Within GGA-PBEsol, MgZrCoIn (F-43m) (on the lattice of MgZrIrIn) is found to have a polycrystalline longitudinal sound velocity of 4.515 km/s, a vt (polycrystal) of 2.343 km/s and an elastic Debye temperature θD of 300.2 K.
Within GGA-PBEsol, orthorhombic MgV2O4 (Cmcm) (remark: not the ground state) is found to have a polycrystalline longitudinal sound velocity of 8.135 km/s, a vt (polycrystal) of 4.315 km/s and an elastic Debye temperature θD of 683.7 K.